rev-vdW-DF2 predicts that the band of the Si-O stretch of O bonded to Mo and Si (mixed with the symmetric Mo-O stretch of O bonded to Mo; Mo-O stretch of O bonded to Mo and Si; one mode per cell) at the reacting site after the step O-SiMe3* + MoO2Cl2 → O-MoO2Cl* + SiMe3Cl (earlier: SiMe3(NMe2) binds at O-H and loses NMe2 as HNMe2) on hydroxylated α-cristobalite SiO2(101) (single silanols, 4.9 OH/nm²) (1.6 nm² surface cell) (remark: the product may have lower forms) has a mean length of the stretching bonds of 1.645 Å.